Computed values

Task: estimate the r2SCAN+DMFT at 600 K result for ScVN2 [Fd-3m] (double counting: following, bands: r2scan, kelvin: 600).
Answer: magnetic ions' share of the states at the poorer edge of the gap by DMFT, taken as 0 if there is no gap or a wide band sets it 0.00 %

Task: estimate the r²SCAN result for the (001) face of Hf₂Si [I4/mcm].
Answer: surface energy 2.38 J/m²